Computed values

optB88-vdW//r2SCAN+rVV10 run on amorphous Al2O3 with 7.2 OH per nm², MoO2Cl2 adsorbed on a full inhibitor layer of 1,3-diisopropylimidazol-2-ylidene (bound by IiPr → IiPr*; 0.9 per nm²), 1.11 nm² cell (remark: not checked against measurements; one patch of a glass that a learned potential made; the slab has a lower form) finished: molecular adsorption energy (negative if bound) = -1.82 eV
r2SCAN+rVV10 run on single-silanol-terminated (101) surface of α-cristobalite SiO₂ with a hydroxyl density of 4.9 nm⁻², etch step (*O)Si(CH3)3 + HF(g) + NH3(g) → *OH + NH3(g) + SiF(CH3)3(g) (HF breaking the last Si-O back bond, with NH3 as the proton's relay), 1.63 nm² slab model (remark: other bonds change too) finished: ZPE correction to the reaction energy (separated reactants → separated products) = 0.08 eV
B2GP-PLYP-D3(BJ)//ωB97X-D3(BJ) run on electron-attachment-induced cleavage of vapor-phase TiCl₂(NH₂) into neutral TiCl(NH₂) and the atomic chlorine anion (remark: not checked against measurements) finished: 0 K thermochemical threshold energy = 1.34 eV
ωB97X-D3(BJ) run on an intermediate of the gas-phase ligand exchange WO2Cl2 + BH3 → WH(O)2Cl + BH2Cl, singlet, with both the old and the new bonds finished: S − ΣS(free reactants) at 298 K, 1 bar = -140.0 J/(mol K), W···B separation in the additional bonding contact between the reactants = 2.64 Å, W-B Mayer bond order (extra bond between the reactants) = 0.22, Hirshfeld charge of the first reactant fragment = 0.11 e
ωB97M-V//ωB97X-D3(BJ) run on the gas-phase dissociative ionization e⁻ + ZnMe(SiCl3) → ZnMe + SiCl3⁺ + 2 e⁻ (remark: not checked against measurements) finished: 0 K thermochemical threshold energy = 10.91 eV
r²SCAN run on polar orthorhombic (Pca21) ZrO2 with Mn on 9.38% of the cation sites and compensating vacancies on 4.69% of the O sites, stress-free, one quasi-random Zr29Mn3O61 cell (remark: not checked against measurements; a more distorted form of the stress-free polar phase is lower) finished: one third of the trace of the optical dielectric tensor = 4.98
transition-state theory on r2SCAN+rVV10 run on bare Ru(0001) slab, reaction HfCp(OMe)3 → C8H13HfO3* + H* (by C-H scission; HfCp(OMe)3 = (cyclopentadienyl)trimethoxohafnium) at a full inhibitor layer of aniline (bound by aniline → C6H6N* + ½ H2; 1.9 per nm²), less one molecule per cell,, A = 1.57 nm², P = 10 Pa (remark: not checked against measurements; with estimated vibrations) finished: Arrhenius activation energy at 250 °C, relative to the adsorbed state = 0.24 eV, log10 of the frequency factor for reaction of the adsorbed molecule in s⁻¹ at 250 °C = 13.1, log10[k(250 °C)/s⁻¹] for the adsorbed precursor state reacting = 10.8, log10 of the back-reaction rate constant in s⁻¹ at 250 °C = 3.4, log10 γ (γ = reaction probability per collision) at 250 °C = 0.0
r²SCAN run on an extra Ba atom in fluorosilicate glass (SiOF) with 7% F, charge +2, mean over cells' lowest sites (remark: the glass is a bond-switching model) finished: Ba Bader charge = 1.79 e, total magnetic moment = 0 μB
r2SCAN on HSE06 geometries run on HfZrO₄ (HZO) in Pc, Ti atom occupying a Hf lattice site, polar orthorhombic phase, Hf and Zr in alternate (001) planes, charge +2, spin 1, about C1 symmetry, nucleus: O with 1 Ti at 1.90 Å, 1 Zr at 2.25 Å and 1 Hf at 2.53 Å, 2.75 Å from the atom with the most spin (remark: a lower, rearranged state exists; in a test radical the isotropic part was over 25% off the all-electron value) finished: ¹⁷O Fermi contact term = -35.7 MHz, ¹⁷O anisotropic HFCC A_aniso (A∥ = A_iso + 2A_aniso) = -35.8 MHz
scalar-relativistic r2SCAN run on pair of neutral H and S atoms in vacuum, lowest electronic state found, interaction energy divided by the bare nuclear Coulomb repulsion (remark: not checked against measurements) finished: screening function at an interatomic distance of 0.05 Å = 0.723, screening function at an interatomic distance of 0.07 Å = 0.650, screening function at an interatomic distance of 0.1 Å = 0.558, screening function at an interatomic distance of 0.125 Å = 0.493, screening function at an interatomic distance of 0.15 Å = 0.437, screening function at an interatomic distance of 0.2 Å = 0.352
r²SCAN run on Co-segregated Ru(0001)/3C-SiC(111) coincidence interface, Si-terminated, solute on an Ru site 1.2 Å from the interface, one per 0.76 nm², 4:3 cell match, 30° rotation, SiC strain 1.4% and 1.4% (remark: not checked against measurements; an idealized interface, with no sites tried inside the SiC) finished: E_seg vs. substitutional solute in bulk Ru (E_seg < 0: segregation favored) = -0.36 eV
a collision-limit estimate on CCSD(T)//PBE0-D3(BJ) run on the gas-phase reaction PMe2(SMe) → PMe2 + SMe (remark: not checked against measurements) finished: log10 of the upper-bound first-order rate constant (s⁻¹) in the high-pressure limit at 200 °C = -11.9, log10 of the upper-bound first-order rate constant (s⁻¹) in the high-pressure limit at 300 °C = -6.6, log10 of the upper-bound first-order rate constant (s⁻¹) in the high-pressure limit at 400 °C = -2.8
HSE06 on r2SCAN geometries run on amorphous InGaZnO_x (In/Ga/Zn molar ratio 3/1/1), O atom (bonded to 4 In; 2.71 Å from the defect) at interstitial H (charge -1; as H on metal; nearest metals In at 1.9 Å, In at 2.0 Å, In at 2.7 Å, Zn at 2.9 Å and In at 3.2 Å) (remark: such values missed their lab check; a learned potential made the glass; usually not the lowest form at this charge; includes a lasting rearrangement of the glass) finished: C_Q (e²qQ/h) of ¹⁷O = -2.48 MHz
PBEsol run on (2×1) Si(001) with H termination everywhere else, band of the rock of SbH2 bonded to Ge (one mode per cell) at the reacting site after the step SbH3(g) → SbH2* + H* (at the two atoms of one dimer (bare Ge and bare Ge)), A_cell = 2.4 nm² (remark: the product may have lower forms) finished: harmonic vibrational frequency = 492 1/cm
binary-encounter-Bethe (BEB) theory on Hartree-Fock orbitals with an ωB97M-V threshold run on gaseous Sn(CH2tBu)Cl3, name: trichloro(neopentyl)tin (remark: not checked against measurements) finished: total ionisation cross section σ_ion for 12 eV electrons = 0.194 Å², total ionisation cross section σ_ion for 15 eV electrons = 2.17 Å², total ionisation cross section σ_ion for 20 eV electrons = 7.91 Å², total ionisation cross section σ_ion for 30 eV electrons = 16.2 Å², total ionisation cross section σ_ion for 50 eV electrons = 23.2 Å², total ionisation cross section σ_ion for 70 eV electrons = 24.5 Å²
LC-ωPBE-D3(BJ)/SMD//B3LYP-D4 run on Ga–P bond cleavage in Ga(OH)₂(H₂O)-PH₂ (a cluster model of GaP) by OH⁻ in aqueous solution, 6 additional explicit water molecules, 1 M etchant, hydrolysis (remark: this method missed its lab check; the metal has fewer neighbors than in many solids, so may react far more easily than its film; the metal may hold too few waters; ωB97M-V's barriers on metals are below measured ones) finished: largest free energy barrier at 25 °C measured from the reactants or any preceding minimum = 84.7 kJ/mol, log10(k_Eyring/s⁻¹) per bond at 25 °C with 1 mol/L etchant = -2.0